{"formula": "HfPt₂S₃Se₃", "sg": "No. 8", "case": "sheet, 3 layers", "xc": "vdW-DF-C09", "remark": "doubtful", "IP [eV]": 5.62}